When La3WO6Cl3 (P63/m) is calculated with r2SCAN, the incompressibility is 98 GPa. We ran r2SCAN+rVV10 on As1 In1 O4 (No. 12) and found that its effective mass of electrons is 0.28 m_e. When CaTa4O11 (P6322) is calculated with r2SCAN, the degree of elongation of the equilibrium particle shape is 1.43, the flatness of the crystal's equilibrium form is 1, the relative area of the most exposed facet family in the Wulff construction is 50 %, the Wulff-shape surface energy Σγ_hkl A_hkl/ΣA_hkl is 1.22 J m-2, the E_form (5 nm NP) is -3.091 eV/atom and the Wadell sphericity of the Wulff polyhedron is 0.94. We ran r2SCAN+rVV10 on W4NiSi8P16 (R3m) and found that its enthalpy of formation is -0.3 eV/atom. We ran r2SCAN on Lu2Hf3Si4 (Pnma) and found that its magnetic moment is 0.0 μ_B/atom. When CuPS2 (C2/c) is calculated with r2SCAN+rVV10, the theoretical energy band gap is 1.2 eV. We ran r2SCAN+U on Al3 Li3 Mg1 Mn1 O8 (No. 166) and found that its incompressibility is 160 GPa. When Sn1 Te1 (No. 160) is calculated with r2SCAN+rVV10, the flatness of the crystal's equilibrium form is 1.02. When Nb3 O12 Ta2 (No. 60) is calculated with r2SCAN, the enthalpy of formation is -2.9 eV/atom. When Cd1 F23 Mg8 Na7 O1 (No. 6) is calculated with r2SCAN+rVV10, the ΔE vs. competing phases is 31 meV/atom. We ran r2SCAN on C1 N1 Ta1 Ti1 (No. 123) and found that its theoretical energy band gap is 0.0 eV. When Ir1 Na1 O3 (No. 148) is calculated with r2SCAN, the energy by which FM order is favored over the best competing order is -15.6 meV per magnetic atom. When NiAuBi3 (P63mc) is calculated with r2SCAN+rVV10, the enthalpy of formation is 0.1 eV/atom. We ran r2SCAN on Au2 Na3 Pt1 Sn3 (No. 189) and found that its magnetic moment is 0.0 μ_B/atom. When La3 Ni3 Pt1 Sc1 (No. 25) is calculated with r2SCAN, the shear modulus G is 19 GPa and the E is 52 GPa. We ran r2SCAN on Al1 O4 Ta1(110) surface (No. 109) and found that its surface energy is 1.3 J m-2. When CoRuAlSi (P4/nmm) is calculated with r2SCAN (remark: the magnetic order is undecided), the energy by which FM order is favored over the best competing order is 2 meV per magnetic atom. We ran PBEsol against the same mixture relaxed again on Al3 C3 Cr1 (No. 194) (compare: mixture) and found that its ΔE vs. competing-phase mixture (PBEsol) is 98 meV/atom. When B1 Ge1 O5 Y1 (No. 15) is calculated with TASK, the theoretical min. direct gap minus E_g (TASK mGGA) is 0.18 eV. We ran HSE06 on As1 O5 Ta1 (No. 36) and found that its V/N is 16 Å^3/atom. We ran HSE06+D3 on GeSi9 (I-4) and found that its theoretical energy band gap is 1.1 eV. We ran HSE06 on Hg1 O6 V2 (No. 12) and found that its theoretical energy band gap is 3.2 eV. We ran r2SCAN on Zn2P (P-3m1) and found that its enthalpy of formation is -0.1 eV/atom. When Na3Li3Nb2F12 (Ia-3d) is calculated with r2SCAN (remark: the magnetic order is undecided), the maximum atomic magnetic moment μ_max is 1.03 μ_B, the magnetization is 0.00 T and the energy by which FM order is favored over the best competing order is 0.0 meV per magnetic atom.